Ti3WC4 (Amm2) by PET-OMAD-S (machine-learned potential) (remark: without LO-TO splitting) → top zone-centre optical mode 763 1/cm
α-diplatinum silicide, under biaxial strain of -1.2% in the (100) plane by PBEsol (remark: without LO-TO splitting) → top zone-centre optical mode 348 1/cm
L12 Pd3Sn (Pm-3m), +3% biaxial strain in the (110) plane, other dimensions held by r²SCAN (remark: without LO-TO splitting) → top zone-centre optical mode 178 1/cm
Sn2InPtBa (Imm2) by PET-MAD-S 1.6 (machine-learned potential) (remark: without LO-TO splitting) → top zone-centre optical mode 169 1/cm
Cu3YAs2 (P-3m1), at the lattice parameters of YCu3P2 by HSE06 (remark: without LO-TO splitting) → top zone-centre optical mode 249 1/cm
YCu2Sn (Fm-3m) by PBEsol (remark: without LO-TO splitting) → top zone-centre optical mode 188 1/cm
Sn7Si (R3m), +1.5% biaxial strain in the (11-20) plane, other dimensions held by r²SCAN (remark: without LO-TO splitting) → top zone-centre optical mode 312 1/cm
ZrNi2Si2 (I4/mmm) by HSEsol (remark: without LO-TO splitting) → top zone-centre optical mode 495 1/cm
PtCl3I (C2/m), -1.2% biaxial strain in the (001) plane by r2SCAN+D3(BJ) (remark: without LO-TO splitting) → top zone-centre optical mode 330 1/cm
Pb2Pt (Fm-3m) by LDA+SOC (remark: without LO-TO splitting) → top zone-centre optical mode 109 1/cm
AlHfSc2N (P4/mmm) by PBEsol (remark: without LO-TO splitting) → top zone-centre optical mode 572 1/cm
Pb4ZnSe2Te3 (I-4m2) by r²SCAN (remark: without LO-TO splitting) → top zone-centre optical mode 161 1/cm
ordered CdSnS1.5Se0.5 (Cm) by r²SCAN (remark: without LO-TO splitting) → top zone-centre optical mode 278 1/cm
Mg2AuCu (P4/mmm) by PBEsol (remark: without LO-TO splitting) → top zone-centre optical mode 288 1/cm
GaBrCl2 (P1) by rVV10 (remark: without LO-TO splitting) → top zone-centre optical mode 277 1/cm
Al4Ag (R-3m) by EAM (force field) (remark: without LO-TO splitting) → top zone-centre optical mode 289 1/cm
WHf4 (I4/m) by PBEsol (remark: without LO-TO splitting) → top zone-centre optical mode 157 1/cm
PbSn4Te5 (I4) by LDA (remark: without LO-TO splitting) → top zone-centre optical mode 108 1/cm
VSrF6 (R-3m), under biaxial strain of +2% in the (11-20) plane by HSE06 (remark: doubtful: the cells may differ in a second way, such as a distortion that only some of them made, so their differences needn't come from the stated change; without LO-TO splitting) → top zone-centre optical mode 643 1/cm
tantalum monocarbide (TaC) (P-62m) by r²SCAN (remark: without LO-TO splitting) → top zone-centre optical mode 822 1/cm
ordered Cd0.25Zn0.75Se0.5Te0.5 (Pm), under biaxial strain of -3.6% in the (010) plane by PBEsol (remark: without LO-TO splitting) → top zone-centre optical mode 229 1/cm
NaKTeBr6 (P312), under uniaxial strain of -0.5% in the [11-20] direction by PBEsol (remark: without LO-TO splitting) → top zone-centre optical mode 199 1/cm
Ca3SiO (Imma) by optPBE-vdW (remark: without LO-TO splitting) → top zone-centre optical mode 380 1/cm
TaAu4 (I4/m) by PBEsol (remark: without LO-TO splitting) → top zone-centre optical mode 148 1/cm